First-principles data

r2SCAN+rVV10 predicts that C₁₇H₁₄O₃ [Cmc2₁] has a m_h* (∥ c) of 7.0 m0.
r2SCAN meta-GGA predicts that PbC₄N₆ [Pnma] has an a-axis hole mass m_h,a of 0.66 m0 and a hole effective mass along b of 4.7 m0.
r2SCAN meta-GGA predicts that NaH₂F₃ [Pnma] has a hole effective mass along b of 4.3 m0 and an a-axis hole mass m_h,a of 40 m0.
r2SCAN+rVV10 gives Mn₃PS₈ [R3̄m] a hole effective mass in the ab plane of 0.92 m0.
r2SCAN+U predicts that RbCr₃O₅ [C2/m] has a hole effective mass along b of 4.8 m0, a m* of holes at 6° from the c-axis of 4.9 m0 and a valence-band hole effective mass at an angle of 6° to the reciprocal axis a* of 9.5 m0.
r2SCAN+rVV10 gives Pt(SO4)2 [C2/m] a m* of holes at 6° from the c-axis of 2.1 m0, a valence-band hole effective mass at an angle of 6° to the reciprocal axis a* of 20 m0 and a hole effective mass along b of 36 m0.
r2SCAN+rVV10 gives KCuAuBr₆ [P1] a hole eff. mass (8° from [101̄]) of 8.5 m0 and a hole eff. mass (26° from [110]) of 11 m0.
r2SCAN meta-GGA predicts that Zn₂AlO₂N [Cmc2₁] has a m_h* (∥ c) of 0.68 m0, a hole effective mass along b of 3.8 m0 and an a-axis hole mass m_h,a of 4.2 m0.
r2SCAN+rVV10 gives MgCdSe₂ [P3m1] a hole effective mass in the ab plane of 0.83 m0 and a m_h* (∥ c) of 3.4 m0.
r2SCAN meta-GGA predicts that CsSrHF₂ [P4/mmm] has a hole effective mass in the ab plane of 1.6 m0 and a m_h* (∥ c) of 0.48 m0.
r2SCAN+rVV10 predicts that Cs2CaZn2S4 [C2/m] has a hole effective mass along b of 0.45 m0, a m_h* (29° from c*) of 7.8 m0 and a hole eff. mass (6° from [101̄]) of 20 m0.
r2SCAN meta-GGA gives La₁₂Cu₆O₂₅ [C2] a m* of holes at 8° from the c-axis of 1.3 m0, a valence-band hole effective mass at an angle of 8° to the reciprocal axis a* of 2.0 m0 and a hole effective mass along b of 6.3 m0.
r2SCAN meta-GGA gives NbVCo2Sn2 [Pm] a m_h at 3° to [100] of 1.4 m0, a hole effective mass along b of 1.6 m0 and a m_h* (3° from c*) of 1.8 m0.
r2SCAN+U gives AcMnAsO₆ [P312] a hole effective mass in the ab plane of 9.1 m0 and a m_h* (∥ c) of 9.0 m0.
r2SCAN+U+rVV10 gives MnAlCl₆ [C2] a hole eff. mass (11° from [101]) of 1.5 m0, a hole effective mass along b of 2.5 m0 and a hole eff. mass (12° from [101̄]) of 39 m0.
r2SCAN+rVV10 gives NpSe₂I₂ [C2/m] a hole effective mass along b of 2.4 m0, a m* of holes at 2° from the c-axis of 4.8 m0 and a valence-band hole effective mass at an angle of 2° to the reciprocal axis a* of 6.6 m0.